DFT results

## orthorhombic B3Ga2Mo3Zn (space group Cmcm, orthorhombic)
r2SCAN results
atomic volume: 12 Å3/atom

## PbInCl3 (space group R3c)
r²SCAN, of the electrons alone, at long wavelengths results
double refraction: 0.202
index of refraction: 2.194